DFT results

Task: estimate the DFT-HSE06 result for a neutral Fe interstitial (Fe_i) in langasite-type Ba3Fe3Si2TaO14 (relative to the pure elements, supercell of 46 atoms) (remark: not the ground state; doubtful: it includes the strain energy of another functional's geometry).
Answer: defect formation energy 1.16 eV